Computed values

Within r2SCAN, Be2ZnSe3 (space group Cc) is found to have an average phonon frequency of the Zn atoms of 156 cm^-1, an average phonon frequency of the Be atoms of 459 cm^-1 and an average phonon frequency of the Se atoms of 168 cm^-1.

Within r2SCAN, TaGaSrO5 (space group C2/c) is found to have a highest polar LO phonon frequency of 800 cm^-1.

Ti2MnMgO6 (space group R3) was studied in r2SCAN+U and HSE06, where its 15 component of the elastic stiffness tensor in Voigt notation equals -6.5 GPa.

TbInO3 (space group P63cm) (at 600 K) was studied in r2SCAN, where its cubic force at classical thermal amplitudes (% of harmonic) equals 24, its four-phonon percentage of the total scattering rate of heat-carrying phonons equals 7 and its percent of lattice heat conduction due to interband phonon tunneling equals 10.